Simulation summary

At the G0W0's levels and their symmetry (from r²SCAN, with HSE06's spin-orbit coupling) level, LiRh2Bi (Fm-3m) (start: r²SCAN) shows an energy margin of the topological classification (G0W0) of 1.44 eV. According to G0W0's levels and their symmetry (from r²SCAN, with HSE06's spin-orbit coupling), anti-Ruddlesden-Popper Ca4Sb2O (I4/mmm) (start: r²SCAN) has an energy margin of the topological classification (G0W0) of 2.28 eV and an E$_{inv}$ (G0W0, negative for inverted bands) of 2.28 eV. At the G0W0's levels and their symmetry (from r²SCAN, with HSE06's spin-orbit coupling) level, 1T-ZrSe2 (P-3m1) (start: r²SCAN) shows an energy margin of the topological classification (G0W0) of 1.84 eV and an E$_{inv}$ (G0W0, negative for inverted bands) of 1.84 eV. At the G0W0's levels and their symmetry (from r²SCAN, with HSE06's spin-orbit coupling) level, Ga$_{4}$SnSb$_{2}$Se (I$\bar{4}$2m, No. 121) (start: r²SCAN) shows an energy margin of the topological classification (G0W0) of 0.48 eV and an E$_{inv}$ (G0W0, negative for inverted bands) of 0.48 eV. At the G0W0@HSE06 with spin-orbit coupling level, pilsenite (Bi$_{4}$Te$_{3}$) (start: HSE06) shows an energy margin of the topological classification (G0W0) of 0.11 eV.